Computed values

We ran r²SCAN+D3(BJ) on In2O3(100) (space group No. 12) (5.8-Å-thick slab) and found that its ionization potential is 6.49 eV. When In2O3 (Ia-3) is measured, the ionisation energy is 8.15 eV.
When ScAlN2(001) (space group No. 141) (8.4-Å-thick slab) is calculated with rev-vdW-DF2, the calculated smallest direct gap is 1.350 eV.
When a chlorine-for-oxygen substitution in Cu2O (space group No. 67) (+2.4% (110) epitaxial strain, dopant fraction 1/8) is calculated with MACE-MPA-0 (machine-learned potential), the substitution energy is 2.53 eV.
When a neutral niobium vacancy (site 2 of 2) in Nb2WCrN2 (space group No. 99) (24-atom supercell) is calculated with PBE, the mean outward shift of the defect site's first shell of neighbours is 0.052 Å and the largest shift of a host atom is 0.083 Å.
We ran PBE on the (001) surface of ZnSnO3 (space group C2/m) (18.0 Å film) and found that its ionization potential is 7.55 eV.
We ran r²SCAN on TaNbS4 (space group P-3m1) (remark: doubtful: it includes the strain energy of another functional's geometry) and found that its formation energy is -1.18 eV per atom.
We ran r²SCAN+D3(BJ) on a two-dimensional structure of Ga2TeSe (space group No. 8) (N = 2 layers) (remark: doubtful) and found that its electron affinity is 3.76 eV.
When a neutral titanium vacancy in cubic SrTiO3 (40-atom supercell) is calculated with PBEsol, the mean outward shift of the defect site's first shell of neighbours is 0.079 Å and the largest shift of a host atom is 0.124 Å.
We ran PBE on Sn4Ge8Se3STe8 (space group No. 156) and found that its formation energy is -0.20 eV per atom.
When Ti5NiBPbSi (space group No. 6) is calculated with MS2, the density of states within about 0.4 eV of the Fermi level is 0.915 states/eV per atom.
When Pd4Si3Ge (space group No. 146) is calculated with r²SCAN (remark: doubtful: it includes the strain energy of another functional's geometry), the energy of mixing from PdSi and PdGe in the P213 structure is 6.719 meV/atom.
When a tantalum-for-zirconium substitution (next to 6 N) in Zr3CN2 (space group No. 164) (x_Ta = 16.7%) is calculated with PBE, the lattice constant a is 3.254 Å, the lattice constant c is 7.937 Å, the mean distance from the doped site to its 6 nearest neighbours is 2.222 Å and the change in volume per atom is -2.047 %.
When WSTe (space group No. 160) is calculated with HSE06@PBE, the calculated smallest direct gap is 1.976 eV.
When Ag2CO3(001) (space group No. 11) (9.8-Å-thick slab) is calculated with PBEsol, the calculated smallest direct gap is 1.273 eV.
We ran PBE on BiSb (space group No. 160) and found that its volume is 34.4 Å³ per atom.
We ran PBE on a neutral O interstitial in rock-salt NaCl (space group Fm-3m) (32-atom cell) and found that its calculated widest gap near the Fermi level is 3.429 eV and its calculated gap between filled and empty levels is 3.429 eV. Experiment gives undoped NaCl (Fm-3m) a band gap of 8.6 eV (298 K).
When a neutral aluminum vacancy (next to 1 C and 3 N) in Al6C3N2 (space group No. 166) (33 atoms per supercell, pure elements as reference) is calculated with PET-OMat-S (machine-learned potential), the formation energy is 5.25 eV.
When a sheet of CdI2-type MgBr2 (space group P-3m1) (4 layers) is calculated with PBE, the electron affinity is 2.72 eV.
When a two-dimensional structure of WS3 (space group No. 130) (N = 3 layers) is calculated with PBE+D3(BJ), the mean distance to the nearest neighbour is 2.204 Å, the height between the outermost atoms is 16.70 Å and the mean spacing of the layers is 5.598 Å.
When CsCl-type FeRh(110) (6.4-Å-thick slab) is calculated with PBE, the surface energy is 1.92 J/m².
We ran RPBE on Hf3ZrO8 (space group No. 121) and found that its calculated widest gap near the Fermi level is 4.628 eV and its calculated gap between filled and empty levels is 4.628 eV.
When a two-dimensional structure of Mo2S3Se (space group No. 8) (N = 2 layers) is calculated with r²SCAN (remark: doubtful), the ionization potential is 5.14 eV.
When the (0001) surface of hcp Ag (space group P63/mmc) (9.5 Å film) is calculated with PBEsol, the mean distance to the nearest neighbour is 2.855 Å, the distance between the film's outermost nuclei is 6.984 Å and the shortest distance between two atoms is 2.852 Å.
When Co3NiSi2(010) (space group No. 11) (5.5-Å-thick slab) is calculated with LDA, the work function is 5.22 eV.
When tetragonal SrHfO3 (space group No. 140) is calculated with PBE, the calculated band gap is 4.07 eV. When SrHfO3 (cubic perovskite, Pm-3m) is measured, the band gap is 6.1 eV.
When a (0001) film of Pt2Rh (about 14 Å thick ({111} on the underlying cubic axes), with Ir for the outermost Pt) is calculated with PBE, the mean distance to the nearest neighbour is 2.690 Å, the height between the outermost atoms is 11.08 Å and the distance from a replaced site to the nearest atom of the rest of the film is 2.653 Å.
We ran PET-OMAD-S (machine-learned potential) on Ga2B4N3P3 (space group No. 8) and found that its formation energy is -0.19 eV per atom.
When a phosphorus-for-sulfur substitution in B1 PbS (1 of 16 replaced) is calculated with r²SCAN, the calculated widest gap near the Fermi level is 0.452 eV and the calculated gap between filled and empty levels is 0.000 eV. Experimentally, undoped PbS (Fm-3m) has a band gap of 0.4 eV (298 K).
When an arsenic-for-carbon substitution (next to 1 Si) in HfSiC2 (space group No. 156) (1 of 16 replaced) is calculated with r²SCAN, the substitution energy is 3.11 eV.
We ran HSE06 on SrSi2(001) (space group No. 212) (9.7-Å-thick slab) and found that its work function is 3.82 eV.
We ran LDA on Cd2SeTe (space group No. 156) and found that its formation energy is -0.42 eV per atom.
When the (010) surface of Ti3MoN2 (space group Imm2) (4.2 Å film) is calculated with PBE, the surface energy is 1.80 J/m².